We ran DFT-r2SCAN on a neutral Rb vacancy in Rb2CaAgF6 (space group P4/mmm) (30-atom cell) and found that its density of states within about 0.4 eV of the Fermi level is 0.232 states/eV per atom.
When the (010) surface plane of Ga4NP2As (space group Cm, no. 8) (9.3 Å film) is calculated with PET-OMAD-S (machine-learned potential), the surface energy is 0.68 J/m².
When Al2MnMo3C2 (space group Cm, no. 8) is calculated with DFT-PBEsol, the density of states within about 0.4 eV of the Fermi level is 0.518 states/eV per atom, the spin polarisation near the Fermi level is -15.24 % and the largest spin moment on one atom is 1.561 μB.
We ran DFT-r2SCAN on a neutral O vacancy defect in SnSc3O (space group Pm-3m, no. 221) (35-atom cell) and found that its density of states within about 0.4 eV of the Fermi level is 0.897 states/eV per atom.
We ran rVV10 on a freestanding sheet of YHBrI (space group P6_3mc, no. 186) (3 layers) (remark: doubtful) and found that its electron affinity is 2.88 eV.
When the (010) surface of BaMgF4 (space group Cmc21) (7.3 Å film) is calculated with DFT-HSE06, the ionization energy is 9.63 eV.
We ran DFT-HSE06 on Ca10N4Se3S (space group P1, no. 1) and found that its energy of mixing from Ca5N2Se2 and Ca5N2S2 in the C2/m structure is 1.278 meV/atom.
When Y5Au4Al (space group P4/mmm) is calculated with r²SCAN+SOC, the volume is 23.1 Å³ per atom.
We ran PET-OMat-S (machine-learned potential) on Al3PdMg3Ge2 (space group P-62m, no. 189) and found that its bulk modulus is 73 GPa.
When a Se substitutional on P (site 1 of 6) in ordered In0.5Al0.5P (space group Cm, no. 8) (1 in 18) is calculated with DFT-r2SCAN, the lattice constant a is 17.64 Å, the lattice constant b is 4.017 Å, the lattice constant c is 8.049 Å, the mean distance from the doped site to its 4 nearest neighbours is 2.681 Å and the change in volume per atom is 0.582 %.
We ran r²SCAN+rVV10 on AgY4La (space group P4/mmm, no. 123) and found that its density of states within about 0.4 eV of the Fermi level is 1.377 states/eV per atom.
We ran PET-OMat-S (machine-learned potential) on BiSnPd2In (space group C2/m, no. 12) and found that its volume is 23.2 Å³ per atom.
When SnAl3Zn4Ca2 (space group C222, no. 21) is calculated with DFT-r2SCAN, the bulk modulus is 67 GPa.
We ran DFT-r2SCAN on a neutral Pd antisite on the Sc site in NiPd2Sc (space group P4/mmm, no. 123) (32-atom cell, from the pure elements) (remark: doubtful: it includes the strain energy of another functional's geometry) and found that its formation energy is 3.12 eV.
When a N substitutional on C in LiCO2 (space group P2_1/c, no. 14) (1 in 8) is calculated with DFT-HSE06 (remark: doubtful), the calculated widest gap near the Fermi level is 2.509 eV.
When ZrSc3 (space group P6_3/mmc, no. 194) is calculated with DFT-r2SCAN, the formation energy is 0.01 eV per atom.
We ran DFT-r2SCAN on the (100) surface of YZrAs (space group I4/mmm) (4.0 Å film) and found that its density of states within about 0.2 eV of the Fermi level is 1.362 states/eV per atom.
When Ag7Cu2 (space group C2/m) is calculated with DFT-PBEsol, the formation energy is 0.04 eV per atom.
We ran DFT-HSE06 on the (100) surface plane of AlMo (space group P4/nmm, no. 129) (6.4 Å film) and found that its work function is 3.87 eV.
We ran r²SCAN+SOC on a neutral B interstitial defect in In7Ag4Au (space group Amm2, no. 38) (24-atom cell) and found that its density of states within about 0.4 eV of the Fermi level is 0.331 states/eV per atom.
We ran DFT-PBEsol on P substituting for Sb (site 1 of 3) in Ga2AlSb3 (space group Cc) (5.56% P) and found that its calculated widest gap near the Fermi level is 0.413 eV and its calculated gap between filled and empty levels is 0.413 eV.
When the (11-20) surface of SrCuBi (space group P-6m2) (18.2 Å film) is calculated with DFT-r2SCAN, the work function is 3.36 eV.
We ran BEEF-vdW on the (110) surface plane of Zn3Pt2Rh (space group P4/mmm, no. 123) (10.7 Å film) and found that its work function is 5.10 eV.
We ran DFT-r2SCAN on CoV3Mo2 (space group R-3m, no. 166) (remark: doubtful: the reference from which the result counts may be unsound) and found that its formation energy is 0.04 eV per atom.
When the (11-20) surface of RbLi2InCl6 (space group R-3) (6.4 Å film) is calculated with DFT-r2SCAN, the electron affinity is 3.60 eV.
We ran DFT (LDA) on Ni4Co3Fe2Mn (space group Pmm2, no. 25) (remark: doubtful) and found that its magnetic moment is 0.89 μB per atom.
When the (111) surface plane of Cu2P (space group Fm-3m, no. 225) (15.6 Å film) is calculated with TM, the density of states within about 0.2 eV of the Fermi level is 0.445 states/eV per atom.
We ran DFT-HSE06 on the (11-20) surface plane of WCrCN (space group P3m1, no. 156) (7.0 Å film) and found that its work function is 4.75 eV.
When the (11-20) surface plane of PtMnBaO6 (space group P312, no. 149) (7.7 Å film) is calculated with TASK (remark: doubtful), the work function is 5.71 eV.
We ran DFT-r2SCAN on Ni2NbZrGe4 (space group P4mm, no. 99) and found that its density of states within about 0.4 eV of the Fermi level is 0.445 states/eV per atom, its spin polarisation near the Fermi level is -14.29 % and its largest spin moment on one atom is 0.506 μB.
When the (11-20) surface plane of GaBiTeO6 (space group P312, no. 149) (10.4 Å film) is calculated with DFT-PBEsol, the ionization energy is 7.12 eV.
When a Bi substitutional on Se (next to 3 Cr and 1 Cu) in Cr4InCuSe8 (space group I-4m2, no. 119) (1 in 16) is calculated with DFT-r2SCAN, the density of states within about 0.4 eV of the Fermi level is 0.154 states/eV per atom, the spin polarisation near the Fermi level is 52.52 %, the net spin moment of the cell is 22.95 μB and the largest spin moment on one atom is 3.145 μB.